Calculated properties

r2SCAN meta-GGA gives the H_{i} defect in monoclinic Tc2Al2GeSi (space group Pc) a binding energy of one added H atom of -1.44 eV, a volume that one added H atom takes up of 4.1 Å³ and a change of the cell's net moment with one H atom added of 0.00 μB.

r2SCAN meta-GGA gives interstitial H in PdGa5 (space group I4/mcm) a binding energy of one added H atom of -0.57 eV, a volume that one added H atom takes up of 5.0 Å³ and a change of the cell's net moment with one H atom added of 0.00 μB.

r2SCAN meta-GGA predicts that the H_{i} defect in trigonal CaBeO2 (space group P3121) has a binding energy of one added H atom of -2.55 eV, a volume that one added H atom takes up of 2.5 Å³ and a change of the cell's net moment with one H atom added of 1 μB.

r2SCAN meta-GGA gives the H_{i} defect in rhombohedral RaPd3 (space group R-3m) a binding energy of one added H atom of 0.60 eV, a volume that one added H atom takes up of 5.2 Å³ and a change of the cell's net moment with one H atom added of -0.69 μB.

r2SCAN meta-GGA gives the H_{i} defect in hexagonal SrErAl4 (space group P6/mmm) (remark: 4f moments left out) a binding energy of one added H atom of 0.58 eV, a volume that one added H atom takes up of -1.2 Å³ and a change of the cell's net moment with one H atom added of 0.00 μB.

r2SCAN meta-GGA predicts that the H_{i} defect in orthorhombic MnAlSi (space group Fdd2) has a binding energy of one added H atom of -1.29 eV, a volume that one added H atom takes up of 2.9 Å³ and a change of the cell's net moment with one H atom added of 1 μB.

r2SCAN meta-GGA gives the H_{i} defect in orthorhombic La2Rh5B4 (space group Fmmm) a binding energy of one added H atom of -0.49 eV, a volume that one added H atom takes up of 3.3 Å³ and a change of the cell's net moment with one H atom added of 0.00 μB.

r2SCAN meta-GGA predicts that the H_{i} defect in trigonal Cu2Al3 (space group P-3m1) has a binding energy of one added H atom of -0.91 eV, a volume that one added H atom takes up of 3.7 Å³ and a change of the cell's net moment with one H atom added of 0.00 μB.

r2SCAN meta-GGA predicts that interstitial H in CaCo3 (space group R-3m) has a binding energy of one added H atom of 0.33 eV, a volume that one added H atom takes up of 3.6 Å³ and a change of the cell's net moment with one H atom added of -0.30 μB.

r2SCAN meta-GGA predicts that the H_{i} defect in half-Heusler NbIrSn has a binding energy of one added H atom of -1.30 eV, a volume that one added H atom takes up of 3.2 Å³ and a change of the cell's net moment with one H atom added of 0.00 μB.

r2SCAN meta-GGA predicts that the H_{i} defect in orthorhombic Pr2Rh3Ge5 (space group Ibam) (remark: 4f moments left out) has a binding energy of one added H atom of -0.30 eV, a volume that one added H atom takes up of 3.6 Å³ and a change of the cell's net moment with one H atom added of 0.01 μB.

r2SCAN meta-GGA predicts that the H_{i} defect in tetragonal NpCu4Al8 (space group I4/mmm) has a binding energy of one added H atom of -0.64 eV, a volume that one added H atom takes up of 2.2 Å³ and a change of the cell's net moment with one H atom added of 0.00 μB.

r2SCAN meta-GGA gives the H_{i} defect in tetragonal Mo3Ge4Si2 (space group I4/mmm) a binding energy of one added H atom of -1.22 eV, a volume that one added H atom takes up of 4.0 Å³ and a change of the cell's net moment with one H atom added of 0.00 μB.

r2SCAN meta-GGA gives the H_{i} defect in orthorhombic Dy2Ni2Al (space group Immm) (remark: 4f moments left out) a binding energy of one added H atom of 0.43 eV, a volume that one added H atom takes up of 3.7 Å³ and a change of the cell's net moment with one H atom added of 0.00 μB.

r2SCAN meta-GGA predicts that the H_{i} defect in orthorhombic PrYThAl4 (space group Imm2) (remark: 4f moments left out) has a binding energy of one added H atom of 0.92 eV, a volume that one added H atom takes up of -0.6 Å³ and a change of the cell's net moment with one H atom added of -0.86 μB.

r2SCAN meta-GGA gives the H_{i} defect in CaBe2Ge2-type YIr2Si2 a binding energy of one added H atom of -0.39 eV, a volume that one added H atom takes up of 2.2 Å³ and a change of the cell's net moment with one H atom added of 0.00 μB.

r2SCAN meta-GGA gives the H_{i} defect in B2 FeRh (space group Pm-3m) a binding energy of one added H atom of -0.49 eV, a volume that one added H atom takes up of 2.5 Å³, a change of the cell's net moment with one H atom added of -0.75 μB and a net moment lost on adding one H atom of 0.75 μB.

r2SCAN meta-GGA gives the H_{i} defect in C15 NdMg2 (remark: 4f moments left out) a binding energy of one added H atom of 0.48 eV, a volume that one added H atom takes up of 3.1 Å³ and a change of the cell's net moment with one H atom added of 0.00 μB.

r2SCAN meta-GGA gives the H_{i} defect in orthorhombic NdScTe3 (space group Cmcm) (remark: 4f moments left out) a binding energy of one added H atom of -1.15 eV, a volume that one added H atom takes up of 2.4 Å³ and a change of the cell's net moment with one H atom added of 0.00 μB.

r2SCAN meta-GGA predicts that interstitial H in LuCuGa3 (space group I4mm) has a binding energy of one added H atom of -0.70 eV, a volume that one added H atom takes up of 3.8 Å³ and a change of the cell's net moment with one H atom added of 0.00 μB.

r2SCAN meta-GGA predicts that interstitial H in ScNiB4 (space group Cmmm) has a binding energy of one added H atom of -1.11 eV, a volume that one added H atom takes up of 2.3 Å³ and a change of the cell's net moment with one H atom added of 0.00 μB.

r2SCAN meta-GGA predicts that the H_{i} defect in hexagonal Gd3Sc3OsPd2 (space group P-62m) has a binding energy of one added H atom of 0.40 eV, a volume that one added H atom takes up of 3.3 Å³ and a change of the cell's net moment with one H atom added of 0.31 μB.

r2SCAN meta-GGA predicts that interstitial H in LuYNi (space group Pnma) has a binding energy of one added H atom of 0.87 eV, a volume that one added H atom takes up of 1.7 Å³ and a change of the cell's net moment with one H atom added of 0.00 μB.

r2SCAN meta-GGA gives the H_{i} defect in monoclinic La4Ni2CdSn (space group P21/m) a binding energy of one added H atom of 0.82 eV, a volume that one added H atom takes up of 2.4 Å³ and a change of the cell's net moment with one H atom added of 0.00 μB.